PBEsol predicts that LaCaCu2Ga2 (space group P-3m1) (on the lattice of SrCaCu2Ga2) has a resistivity times mean free path, ρλ (along c) of 13.88 10⁻¹⁶ Ω m².
r2SCAN gives In₃P₂As (space group P3̄m1) (-0.5% uniaxial deformation along [0001]) a resistivity times mean free path, ρλ (along c) of 11.86 10⁻¹⁶ Ω m², an energy relative to the unstrained cell of 0.105 meV/atom and a uniaxial stress, positive in tension of -0.455 GPa.
r2SCAN gives AlTi₄ (space group I4/m) a resistivity times mean free path, ρλ (along c) of 16.10 10⁻¹⁶ Ω m².
r2SCAN gives Ga₂BaGe₂ (space group I4/mmm) (fixed BaSn₂Ge₂ cell) a resistivity times mean free path, ρλ (along c) of 27.37 10⁻¹⁶ Ω m².
r2SCAN gives SrMgPd2Ga (space group I-4m2) a resistivity times mean free path, ρλ (along c) of 18.64 10⁻¹⁶ Ω m².
r2SCAN predicts that In₃Pd₂Pt (space group P4/mmm) has a resistivity times mean free path, ρλ (along c) of 11.46 10⁻¹⁶ Ω m².
r2SCAN gives Sn₂InTe₃ (space group P3̄m1) a resistivity times mean free path, ρλ (along c) of 25.09 10⁻¹⁶ Ω m².
r2SCAN gives BaPdAlSi2 (space group I-4m2) (on the lattice of CaPdAlSi2) a resistivity times mean free path, ρλ (along c) of 27.37 10⁻¹⁶ Ω m².
r2SCAN predicts that In₂Y₂Se (space group R3̄m) has a resistivity times mean free path, ρλ (along c) of 25.73 10⁻¹⁶ Ω m².
r2SCAN gives InY₂S (space group R3̄m) a resistivity times mean free path, ρλ (along c) of 23.92 10⁻¹⁶ Ω m².
r2SCAN predicts that HfNiSi (space group I4/mmm) has a resistivity times mean free path, ρλ (along c) of 7.560 10⁻¹⁶ Ω m².
r2SCAN predicts that NiHfGe (space group P6₃mc) has a resistivity times mean free path, ρλ (along c) of 72.41 10⁻¹⁶ Ω m².
r2SCAN predicts that TaScB₄ (space group P6/mmm) has a resistivity times mean free path, ρλ (along c) of 29.71 10⁻¹⁶ Ω m².
r2SCAN gives CuZnZr (space group P6̄m2) a resistivity times mean free path, ρλ (along c) of 5.504 10⁻¹⁶ Ω m².
r2SCAN gives MgMo2Rh3 (space group P4/mmm) a resistivity times mean free path, ρλ (along c) of 9.663 10⁻¹⁶ Ω m².
r2SCAN gives ZnTiSb (space group P4/nmm) a resistivity times mean free path, ρλ (along c) of 14.63 10⁻¹⁶ Ω m².
r2SCAN gives CuAuV₃ (space group I4mm) (remark: doubtful) a resistivity times mean free path, ρλ (along c) of 16.86 10⁻¹⁶ Ω m².
r2SCAN gives Zn₂PtMg₃ (space group P4/mmm) a resistivity times mean free path, ρλ (along c) of 14.74 10⁻¹⁶ Ω m².
PBEsol predicts that SrMg2PtCd (space group I4mm) (on the lattice of SrMg2PtIn) has a resistivity times mean free path, ρλ (along c) of 14.26 10⁻¹⁶ Ω m².
r2SCAN gives Sn₂Ag₂LaSr (space group P3̄m1) a resistivity times mean free path, ρλ (along c) of 23.33 10⁻¹⁶ Ω m².
r2SCAN predicts that Hf2CuH2 (space group I4/mmm) has a resistivity times mean free path, ρλ (along c) of 11.46 10⁻¹⁶ Ω m².
r2SCAN gives Nb₂P₃ (space group P6̄m2) (remark: doubtful) a resistivity times mean free path, ρλ (along c) of 23.72 10⁻¹⁶ Ω m².
PBEsol predicts that GaNbY (space group P4/nmm) has a resistivity times mean free path, ρλ (along c) of 39.03 10⁻¹⁶ Ω m².
r2SCAN predicts that AuNi₂CuN (space group P4/mmm) has a resistivity times mean free path, ρλ (along c) of 24.99 10⁻¹⁶ Ω m².